Calculated properties

We ran rev-vdW-DF2 on SiH3F adsorbed on W(110) and found that its shortest Si–W bond length between adsorbate and surface is 2.51 Å, its shortest H–W bond length between adsorbate and surface is 1.82 Å, its d(F–Si) in the adsorbate is 1.61 Å and its maximum Si–H bond distance in the adsorbate is 1.74 Å.